We ran DFT (r2SCAN) on cubic Sr₃Sc₂Si₃O₁₂ [Ia-3d, #230] and found that its Si–O nearest-neighbor distance is 1.65 Å, its Sc–O nearest-neighbor distance is 2.12 Å and its Sr–O nearest-neighbor distance is 2.48 Å. When monoclinic Ag₃IF₂ [C2/m, #12] is calculated with r2SCAN + spin-orbit coupling, the valence-band spin-splitting energy is 0.00 meV, the valence-band spin-splitting strength αv is 0.00 eV Å, the spin-splitting energy ΔE (CB) is 0.00 meV and the spin-splitting parameter α of the conduction band is 0.00 eV Å. We ran DFT (r2SCAN) on Y6SnSe2S3 [C2/m] and found that its σ_abs/V for a small spherical nanoparticle in water at λ = 400–700 nm is 28 μm²/μm³ and its σ_abs/V for a small spherical nanoparticle in water at λ = 700–1350 nm is 12 μm²/μm³. We ran DFT (r2SCAN) on hexagonal SrAuP [P6₃/mmc, #194] and found that its calculated electronic band gap is 0.00 eV. When monoclinic Gd₃Fe₄AmO₁₂ [Pm, #6] is calculated with hybrid DFT (HSE06), the largest sphere-integrated Gd moment magnitude is 6.87 Bohr magnetons, the largest sphere-integrated Am moment magnitude is 5.38 Bohr magnetons and the largest sphere-integrated Fe moment magnitude is 3.98 Bohr magnetons. We ran r2SCAN+rVV10 on monoclinic ICl [P2₁/c, #14] and found that its electron occupation of the 5p subshell per iodine atom is 4.6, its occupied I 5p band center relative to the valence band maximum is -2.25 eV, its electron occupation of the 3p subshell per chlorine atom is 5.3 and its occupied Cl 3p band center relative to the valence band maximum is -2.51 eV. We ran DFT (r2SCAN) on monoclinic Ac₂ReO₆ [P2₁/c, #14] and found that its V/N is 16.1 Å^3/atom. When Na4Pa3UN8 [R-3m] is calculated with r2SCAN shifted to the HSE06 gap, the real part of the refractive index at 589 nm with the electric field perpendicular to c is 2.54 and the refractive index at 589 nm for light polarized along c is 2.12.